r2SCAN meta-GGA predicts that a substitutional Ce impurity at the Ta site in orthorhombic LaTaO$_{4}$ (1 out of 4) has a net spin moment of the cell of 1 μB and a largest spin moment on one atom of 0.429 μB.
DFT (PBEsol) gives Sc$_{2}$N(11$\bar{2}$0) [No. 186] (6.4 Å thick film) a work function of 3.00 eV.
vdW-DF-cx predicts that a neutral O vacancy defect (5-fold site) in Li$_{3}$BiO$_{4}$ [No. 13] (32-atom supercell) (remark: doubtful) has a calculated widest gap near the Fermi level of 0.986 eV.
DFT (PBEsol) predicts that Mg2Cd4S2TeSe3 [C2] (remark: doubtful: the gap is so narrow that the bands may be crossed or inverted) has a calculated band gap of 0.04 eV.
SevenNet-0 (machine-learned potential) predicts that Ca2Hf3ZrIr4 [C222] has a volume of 22.3 Å³/atom.
r2SCAN meta-GGA predicts that the (100) surface of La4In2O [I4/mmm] (12.2 Å film) has a mean distance to the nearest neighbour of 2.854 Å, a distance between the film's outermost nuclei of 10.35 Å and a shortest distance between two atoms of 2.446 Å.
SevenNet-0 (machine-learned potential) predicts that the (10-10) surface of HfNiGe [P63mc] (14.0 Å film) has a surface energy of 1.80 J/m2.
SevenNet-l3i5 (machine-learned potential) gives CsRbKCdF$_{5}$ [No. 44] a bulk modulus of 30 GPa.
PET-MAD-S 1.6 (machine-learned potential) predicts that Mg$_{3}$Au$_{2}$Ag$_{2}$(0001) [No. 166] (6.7 Å thick film) has a surface energy of 1.01 J/m2.
r2SCAN meta-GGA predicts that a neutral Cr-on-Rh antisite in CrIr2Rh [I-4m2] (32-atom cell) has a density of states within about 0.4 eV of the Fermi level of 0.926 states/eV per atom, a spin polarisation near the Fermi level of 17.19 % and a largest spin moment on one atom of 2.374 μB.
r2SCAN meta-GGA predicts that a substitutional Mg impurity at the Sr site in Ba$_{5}$Sr$_{4}$Ca$_{4}$ [No. 2] (1 out of 8) has a substitution energy of 0.20 eV.
PET-OMat-S (machine-learned potential) predicts that Sc4SbTeS3 [Cm] has a volume of 23.0 Å³/atom.